DFT results

compound  case  method  remark  result
Mo at the Σ3 symmetric tilt boundary with (111) boundary plane and [11̄0] tilt axis in fcc Ir  1 solute atom per 0.77 nm²  RPBE  the same calculation in r2SCAN missed its lab check  solute segregation energy to the lowest-energy site from a substitutional site in bulk Ir (negative if bound) -0.07 eV
α-cristobalite SiO₂(101) surface with 4.9 single silanol groups per nm²  C atom (in C2H4Al; bonded to 2 H, C and Al; one of 2 alike) of the adsorbed product of the step O-AlEt2* → O-Al(CH2CH2)* + C2H6 (earlier: AlEt3 monomer binds at O-H and loses Et as C2H6), surface concentration Γ = 0.61 nm⁻²  PBEsol ΔSCF on r2SCAN+rVV10 geometries  its lab check passed, but had no case like this; the product may have lower forms  BE(C 1s) relative to E_vac of the surface prior to adsorption (single-line experimental calibration) 288.60 eV